Simulation summary

Measurements on unstrained HfO2 (phase not stated) find a band gap of 5.5 eV (approximate).
Task: estimate the HSE06@PBE result for orthorhombic hafnium oxide (space group Pbca) (+2.4% biaxial strain in the (001) plane).
Answer: calculated band-gap energy 5.8 eV

Task: estimate the GGA-PBE result for rhombohedral InAlO3 (space group R3c) (+1% biaxial strain in the (0001) plane).
Answer: mean atomic volume 11 Å3/atom